Calculated properties

According to r2SCAN meta-GGA, an In atom (bonded to 5 O; 3.95 Å from the defect) at interstitial H (charge -1; as H on metal; nearest metals In at 1.7 Å, Zn at 1.8 Å, In at 2.1 Å, In at 3.3 Å and In at 3.4 Å) in amorphous ternary oxide containing indium and zinc in a mole ratio of 2 to 1 (remark: not checked against measurements; a learned potential made the glass; usually not the lowest form at this charge; without the cell's charged background, about 0.2 eV higher per unit of positive charge; with the core hole its sign may differ) has an initial-state indium 1s core-electron binding energy minus its mean value in the film without defects of 0.24 eV and an initial-state In 1s core-level binding energy shift relative to the same atom in the defect-free structure of 0.11 eV.